Calculated properties

Crystal & Space group & System & Theory & Remark & Result \\
\hline
NbMo$_2$(001) & I4/mmm, #139 & 9.5 Å film & optPBE-vdW & - & mean density of states in a window of roughly ±0.2 eV centred on E$_F$ 1.689 states/eV per atom \\
CaMg$_2$Zn$_9$(100) & C2/m, #12 & 8.5 Å film & r2SCAN+D4 & - & mean density of states in a window of roughly ±0.2 eV centred on E$_F$ 0.339 states/eV per atom \\
La$_3$RuTe(010) & C2/m, #12 & 4.3 Å film & r2SCAN & - & mean density of states in a window of roughly ±0.2 eV centred on E$_F$ 0.823 states/eV per atom \\
Sr$_2$Pt$_2$Pd$_2$P$_3$(100) & I$\bar{4}$m2, #119 & 4.2 Å film & HSE06 & - & mean density of states in a window of roughly ±0.2 eV centred on E$_F$ 0.486 states/eV per atom \\
Pt$_2$AgB(11$\bar{2}$0) & R3m, #160 & 6.0 Å film & PBEsol & doubtful & mean density of states in a window of roughly ±0.2 eV centred on E$_F$ 0.300 states/eV per atom \\
CaIn$_2$Ir$_4$Ge$_4$ & - & (001)-oriented film, about 13 Å thick (on the ordered crystal's own axes) & vdW-DF3-opt1 & - & mean density of states in a window of roughly ±0.2 eV centred on E$_F$ 0.430 states/eV per atom \\
FeCo$_3$Ga$_2$(110) & P4/mmm, #123 & 4.0 Å film & HSE06 & - & mean density of states in a window of roughly ±0.2 eV centred on E$_F$ 0.247 states/eV per atom; spin polarization near the Fermi level 4.36 %; largest local spin magnetic moment μ$_{spin}$ 3.303 μB \\
ordered Hf$_{0.5}$Ti$_{0.5}$Ge$_2$ & C2/m, #12 & - & LDA & - & mean density of states in a window of roughly ±0.2 eV centred on E$_F$ 0.562 states/eV per atom \\
Rh$_3$Ga & - & (111)-oriented film, about 13 Å thick & HSE12s & - & mean density of states in a window of roughly ±0.2 eV centred on E$_F$ 0.637 states/eV per atom \\
Nb2Rh3Zn & P4/mmm & - & v2-sregTM & - & mean density of states in a window of roughly ±0.2 eV centred on E$_F$ 0.809 states/eV per atom \\
Rh$_5$Ni & P4/mmm, #123 & - & PBEsol & - & mean density of states in a window of roughly ±0.2 eV centred on E$_F$ 1.468 states/eV per atom; shear modulus (VRH average) 156.1 GPa; isotropic Young's modulus in the Voigt–Reuss–Hill (VRH) scheme 395.9 GPa; elastic modulus C$_{11}$ 507.6 GPa; elastic modulus C$_{12}$ 141.1 GPa; elastic modulus C$_{13}$ 213.3 GPa \\
Pt$_3$Pd$_7$(100) & C2/m, #12 & 13.7 Å film & PBEsol & - & mean density of states in a window of roughly ±0.2 eV centred on E$_F$ 1.967 states/eV per atom \\